| Crystal | Space group | Case | Functional | Remark | Result |
|---|---|---|---|---|---|
| Pb4SnSe2Te3 | Imm2 | (010) surface, 12.6 Å film | HSE06 hybrid DFT | doubtful: the k-points may have missed a band edge, or a crossing of bands | EA 3.23 eV |
| Ni5Au4 | I4/mmm | - | MACE-MPA-0 (machine-learned potential) | - | bulk modulus 152 GPa |
| YMnGe | - | (001) film, about 14 Å thick (on the ordered crystal's own axes) | HSE06 hybrid DFT | - | electronic density of states near the Fermi level (within about 0.2 eV) 0.251 states/eV per atom; spin polarization ratio near the Fermi energy -44.14 %; highest spin moment of any atom 3.897 μB |
| BrCuO2 | - | (11-20) thin film, about 9 Å thick (on the ordered crystal's own axes), with Ni for the outermost Cu | HSE06 hybrid DFT | - | electronic density of states near the Fermi level (within about 0.2 eV) 0.234 states/eV per atom; spin polarization ratio near the Fermi energy -2.57 %; highest spin moment of any atom 1.295 μB |
| PPtS | #198 | Cl atom occupying a S lattice site (Cl_S), 1 in 16 | r2SCAN meta-GGA | - | substitution energy 0.97 eV |
| intermetallic TiPdIn | - | (10-10) thin film, about 8 Å thick | TM | - | work function Φ 4.80 eV |
| lanthanum tin oxide La6Sn3O2 | #139 | (101) surface, 4.8 Å film | r2SCAN+D3(BJ) | - | work function Φ 2.35 eV |
| intermetallic Ba2SrMg | #99 | - | r2SCAN meta-GGA | - | electronic density of states near the Fermi level (within about 0.2 eV) 1.292 states/eV per atom; average Fermi velocity 2.678 10⁵ m/s |
| Sr2FePbO6 | P21/c | neutral Fe-on-Pb antisite, 40-atom cell, from the pure elements | HSE06 hybrid DFT | not the ground state; doubtful: it includes the strain energy of another functional's geometry | formation enthalpy -1.57 eV |
| C2GeV4Zn (11-20) surface | #187 | 4.4 Å film | HSE06 hybrid DFT | - | work function Φ 4.07 eV |
| intermetallic Ti12Sn3Pb | #44 | - | vdW-DF-C09 | doubtful: it includes the strain energy of another functional's geometry | formation energy referenced to the Cmcm phases of Ti3Sn and Ti3Pb 0.638 meV/atom |
| ordered YSc2PAs1.5Sb0.5 | #8 | - | HSE06 hybrid DFT | - | electronic density of states near the Fermi level (within about 0.4 eV) 0.088 states/eV per atom; formation energy referenced to the C2/m phases of Sc6P2As3Sb and Y6P2As3Sb 27.31 meV/atom |
| In2AlBP4 | Amm2 | Zn substituting for Al, 1 in 4 | r2SCAN meta-GGA | - | substitution energy 1.30 eV |
| Pd7In | Fm-3m | Pb substituting for In, 1 in 4 | r2SCAN meta-GGA | - | electronic density of states near the Fermi level (within about 0.4 eV) 1.139 states/eV per atom |
| hafnium tin sulfide HfSnS4 | #11 | - | DFT-LDA | doubtful: it includes the strain energy of another functional's geometry | E_f -1.07 eV per atom |
| intermetallic ScTa4Fe5 | #123 | - | DFT (PBEsol) | - | E_f -0.21 eV per atom |